hydroxylated wurtzite ZnO(0001) with a bridging OH density of 5.6 × 10¹⁴ cm⁻², surface O atom (bonded to 2 H and Zn; donating 2 H bonds to O; 0.6 Å above the adsorbate-free surface's top heavy atom) beside reacted EtOH (split into C2H5O (on Zn) and H (on O)), areal coverage of 0.92 per square nanometer
functional: PBEsol ΔSCF on r2SCAN+rVV10 geometries
remark: the slab has an unscreened polarization field; the slab's own field lowers the top's lines by roughly 0.2 eV against the substrate's; other products may be lower
oxygen 1s ionisation energy referred to the adsorbate-free surface's vacuum level after calibration against a single measured line: 535.42 eV
ΔBE(O 1s) vs. the substrate peak: 1.90 eV

gaseous BBr3(PMe3)
functional: PBE0-D3(BJ)
permanent electric dipole moment: 7.13 D
highest occupied molecular orbital eigenvalue, ε_HOMO: -7.22 eV
theoretical ΔE_HOMO-LUMO: 6.61 eV
ZPE: 318.2 kJ/mol
absolute entropy at 298 K (standard state): 469 J/(mol K)
harmonic wavenumber of the strongest infrared band: 649 cm⁻¹

W_Cu defect 1.0 Å beneath the Al-terminated (001) surface of θ-CuAl₂
functional: rev-vdW-DF2
height of W relative to the top atomic plane of the clean surface: -0.83 Å
displacement Δr of W from its nominal lattice site: 0.15 Å
r(W–nearest Al): 2.57 Å
r(W–nearest Cu): 2.64 Å
net Bader charge of W: -2.95 e
maximum atomic displacement d_max in the host: 0.52 Å

(0001)-oriented β-Si₃N₄ surface exposing 6.0 Si-H sites/nm² and 6.0 NH sites/nm², reaction N-H* + RuO4 → N-RuO3(OH)*, 1.50 nm² supercell
functional: rev-vdW-DF2//r2SCAN+rVV10
remark: r2SCAN+rVV10 missed its lab check on barriers
energy of the transition state with respect to the separated reactants: 1.26 eV

gas-phase dissociation ZrF4(NCMe) → ZrF3(NCMe) + F, NCMe: acetonitrile
functional: ωB97M-V//ωB97X-D3(BJ)
remark: not checked against measurements
bond cleavage energy at 0 K: 6.74 eV

Si₂ON₂ (space group Cmc2₁), interstitial gold (Auᵢ)
functional: r2SCAN
Bader charge of the Au atom in charge state +2: 0.68 e
Bader charge of the Au atom in charge state +1: 0.42 e
Bader charge of the Au atom in charge state 0: -0.12 e
Bader charge of the Au atom in charge state -1: -0.75 e

rearranged form of fluorinated β-Ga2O3(010), with terminal F and bridging F, after replacing 4.4 O per nm² by 2 F each, 1.37 nm² surface cell
functional: r2SCAN+rVV10
remark: a rebuilt layer, which a real surface needn't reach; from a provisional projection
mean ICOHP before surface modification of the Ga–F and Ga–O backbonds that stay unbroken (surface Ga that binds 1 of the added F atoms): -4.65 eV
average ICOHP of intact back bonds to F and O after modification, for surface Ga bonded to 1 added F: -4.83 eV

gas-phase reaction SiHF3 → SiF3 + H
functional: a collision-limit estimate on PBE0-D3(BJ) with Lindemann falloff
remark: not checked against measurements
upper-limit log10 k (k in s⁻¹) at 300 °C with 100 Pa of N₂ as bath gas: -21.0

aqueous cleavage of the Ge-H bond of GeH(GeH3)2-H (a cluster model of germanium) by HF with HCl, 3 additional explicit water molecules, 1 M preassociated etchant, direct pathway without adduct formation
functional: PBE0-D3(BJ)/SMD//B3LYP-D4
remark: this method missed its lab check; the change with temperature is unreliable; ωB97M-V's barriers for Ge and SiGe are far above those from measured etch rates
base-10 logarithm of the per-bond Eyring rate in s⁻¹ at 80 °C and a pre-associated etchant concentration of 1 mol L⁻¹: -5.9

Hf-substituted perovskite BaTiO₃ (4 Hf on Ti sites per 8 formula units), one quasi-random cell, stress-free, space group Cc, pseudocubic axes a ≤ b ≤ c, single domain at 0 K and fixed strain
functional: PBEsol
remark: the same calculation in r2SCAN+rVV10 missed its lab check; the cell is polar, so this may be a frozen ferroelectric's response
mean static dielectric constant ε0: 61.5
static εr (E ∥ a): 58.0
b-axis static k value: 63.3
total (ionic + electronic) dielectric constant in the c direction: 63.3

amorphous Ga-Zn oxide (Ga:Zn = 1:2), O atom (neighbours Zn at 1.95 Å (which has 4 O), Zn at 1.96 Å (4 O), Zn at 1.97 Å (5 O), Zn at 2.08 Å (5 O); 2.37 Å from the defect) at interstitial H (charge 0; as H on metal; nearest metals Zn at 1.9 Å, Zn at 1.9 Å, Zn at 2.8 Å, Ga at 2.9 Å and Ga at 3.4 Å)
functional: r2SCAN
remark: a learned potential made the glass; the structure isn't a minimum in HSE06; this form is never the stable one in HSE06
one-third of the trace of the ¹⁷O hyperfine tensor: -55.0 MHz
oxygen-17 principal hyperfine parameter A of smallest magnitude: -24.0 MHz
¹⁷O hyperfine coupling Ayy (intermediate-magnitude principal value): -25.0 MHz
largest-magnitude principal value of the ¹⁷O hyperfine tensor: -116 MHz

hydroxylated m-ZrO₂(1̄11) with 4.5 × 10¹⁴ bridging OH/cm², reaction O-H* + MoCl5 → O-MoCl4* + HCl at a full inhibitor layer of acetic acid (bound by AcOH + OH* → C2H3O2* + H2O; 4.5 per nm²), less one molecule per cell,, 1.33 nm² supercell, gas pressure 10 Pa
functional: transition-state theory on HSE06-D3(BJ)//r2SCAN+rVV10
remark: not checked against measurements; an unconfirmed saddle; with estimated vibrations
log10 of the net turnover frequency in s⁻¹ at 250 °C, neglecting competing reactions: 4.1
log10 of the net turnover frequency in s⁻¹ at 400 °C, neglecting competing reactions: 3.6
log10 of the net turnover frequency in s⁻¹ at 550 °C, neglecting competing reactions: 3.0

wurtzite-type AlN with zinc substituted on 25% and tin on 25% of the cation sites, zero stress, single Al₂₄Zn₁₂Sn₁₂N₄₈ SQS, monodomain state
functional: LDA
remark: the same calculation in r2SCAN+rVV10 missed its lab check
d33: 6.3 pm/V
d31: -3.0 pm/V
d15: -5.5 pm/V
thin-film piezoelectric coefficient d33,f along c, substrate-clamped: 4.40 pm/V

sulfur replacing one host atom in the outermost plane of the tantalum (110) surface, sulfur relaxes away from the ideal site
functional: rev-vdW-DF2
remark: this method missed its lab check on pure metals
incorporation energy of S in place of Ta (vs. gaseous H₂S less H₂ for S, crystalline Ta for the removed atom): -2.08 eV
energy of segregation from the corresponding site 4.6 Å deep to this site (negative if favorable): -2.08 eV

the gas-phase ligand exchange ZrF4 + SiH2Cl2 → ZrClF3 + SiH2ClF
functional: ωB97X-D3(BJ)
r_Zr–Cl (new bond in product 1): 2.34 Å
Zr–Cl Mayer bond order in the first product (new bond): 1.04
net atomic charge of Zr in the first product by Hirshfeld partitioning: 0.96 e
length of the new silicon–fluorine bond in the second reaction product: 1.59 Å
Si–F Mayer bond order in the second product (new bond): 1.11
Hirshfeld (stockholder) charge on the second product's Si atom: 0.44 e

monoclinic (P21/c) HfO2 with In on 6.25% of the cation sites and Nb on 6.25% of the cation sites, stress-free, one quasi-random Hf28In2Nb2O64 cell
functional: r2SCAN
remark: not checked against measurements
shortest pseudocubic lattice parameter: 5.110 Å
intermediate pseudocubic lattice parameter: 5.178 Å
longest pseudocubic lattice constant: 5.295 Å

amorphous Al2O3 with 7.2 OH per nm², C atom (bonded to H and 2 N) of intact adsorbed imidazole, coverage 0.90 per nm²
functional: PBEsol ΔSCF on r2SCAN+rVV10 geometries
remark: not checked against measurements; one small patch, and a learned potential made the glass; the surface is metastable, as it has a lower form
core-level C 1s binding-energy shift (relative to C bonded to H and 2 N in gaseous imidazole): 0.46 eV

a-SiO₂ slab with 4.1 surface OH per nm², reaction O-H* + Zr(NMe2)4 → O-Zr(NMe2)3* + HNMe2 (Zr(NMe2)4 = tetrakis(dimethylamido)zirconium) at a full inhibitor layer of acetic acid (bound by AcOH + OH* → C2H3O2* + H2O; 3.4 per nm²), 1.45 nm² supercell, gas pressure 10 Pa
functional: transition-state theory on optB88-vdW//r2SCAN+rVV10
remark: not checked against measurements; from a constrained structure, not a true saddle; one patch of a glass that a learned potential made; the slab has a lower form; with estimated vibrations
log10 of the net turnover frequency in s⁻¹ at 150 °C, neglecting competing reactions: -3.7
log10 of the net turnover frequency in s⁻¹ at 250 °C, neglecting competing reactions: -4.0
log10 of the net turnover frequency in s⁻¹ at 350 °C, neglecting competing reactions: -4.2

amorphous TiO2 with 4.1 OH per nm², reaction O-H* + MoO2Cl2 → O-MoO2Cl* + HCl, 1.46 nm² cell
functional: optB88-vdW//r2SCAN+rVV10
remark: r2SCAN+rVV10 missed its lab check on barriers; a higher saddle may lie on the way; one patch of a glass that a learned potential made
ΔE‡ (from the adsorbed state): 0.49 eV
energy of the transition state with respect to the separated reactants: -0.78 eV

Nb (space group Im3̄m), isolated 0.5 nm thick (100) slab, conduction along [001] at 300 K, 3 atomic planes thick
functional: r2SCAN
remark: not checked against measurements
ballistic-limit G/W: 7.37 G₀/nm
ballistic conductance per unit cross-sectional area: 1.15 ×10¹⁵ S/m²
bulk-normalized ballistic conductance per area: 0.601
conductivity relative to bulk at the same constant relaxation time: 0.584

gas-phase dissociative ionization e⁻ + BH2(NMe3) → BH2⁺ + NMe3 + 2 e⁻
functional: PBE0-D3(BJ)//ωB97X-D3(BJ)
remark: not checked against measurements
minimum energy thermochemically required for the reaction at 0 K: 10.17 eV

free pair of neutral krypton and gold atoms, lowest-energy state found, with respect to the isolated atoms
functional: scalar-relativistic PBE0
remark: not checked against measurements
interaction energy ΔE_int at 2.4 Å: 0.600 eV
interaction energy ΔE_int at 2.6 Å: 0.273 eV
interaction energy ΔE_int at 2.8 Å: 0.122 eV
interaction energy ΔE_int at 3 Å: 0.049 eV

Nb single atom on freestanding 1H-MoS₂ (monolayer) with a 21.8° tilt grain boundary of 5-7 dislocation cores and Mo-Mo bonds, at the highest point of the minimum-energy path through the sheet
functional: r2SCAN+rVV10
perpendicular distance from the mid-plane of the sheet: 0.40 Å
net Bader charge of Nb: 1.20 e
Hirshfeld magnetic moment of Nb: 0.00 μB
total spin moment M_tot: 1 μB
shortest niobium–molybdenum distance: 2.42 Å
shortest niobium–sulfur distance: 2.50 Å

SiH₃CH₂CHCH₂ adsorbed on the Si-terminated NiSi₂(111) surface
functional: rev-vdW-DF2
shortest adsorbate-to-substrate C–Si bond distance: 1.95 Å
longest C–C bond in the adsorbed species: 1.57 Å
C-Si bond length of the adsorbed species: 1.89 Å
Si-H bond length of the adsorbed species: 1.49 Å